At the PBEsol on r2SCAN geometries level, V on Os's site at the I2 stacking fault on (0001) in Os [P6₃/mmc] (remark: not checked against measurements) shows a segregation energy at the site closest to the fault plane (negative = bound) of -0.028 eV.